Calculations on monoclinic W2MoS4Se2 (space group Cm) with DFT (PBE) yield a harmonic mean of the directional hole effective masses of 0.705 m₀. Calculations on a (001) slab of monoclinic IrCoSi2 (iridium cobalt silicide) (space group P21) (9.2 Å thick) with PET-OMat-S (machine-learned potential) yield a surface energy per unit area of 1.43 J/m^2. With DFT (r2SCAN), we obtain for the Se(N) defect (next to 6 Ti) in orthorhombic ordered Hf0.4Ti0.6N (space group Immm) (10% Se doping) an electronic density of states near the Fermi level (within about 0.4 eV) of 0.379 states/eV per atom. Calculations on rhombohedral intermetallic AlCu (10-10) (space group R-3m) (5.6 Å thick) with AM05 yield an electronic density of states near the Fermi level (within about 0.2 eV) of 0.335 states/eV per atom. With PBE0@PBE, we obtain for tetragonal Al2NP (space group P-4m2) a computed minimum direct band gap of 3.233 eV. Calculations on a neutral Si vacancy (site 7 of 7) in SnSi11 (space group R3) (24-atom cell) with DFT-LDA yield an average outward breathing displacement of the defect's nearest neighbours of -0.084 Å and a maximum atomic displacement in the host lattice of 0.296 Å. With MACE-MPA-0 (machine-learned potential), we obtain for a (10-10) slab of greenockite (cadmium sulfide) (10.7 Å thick) a surface energy per unit area of 0.29 J/m^2. With DFT (PBEsol), we obtain for the In(Al)^× defect in hexagonal In2ScAlO6 (indium scandium aluminum oxide) (space group P-6m2) (supercell size: 40 atoms, reference: pure elements) (remark: doubtful) a defect formation enthalpy ΔH_f of 3.68 eV.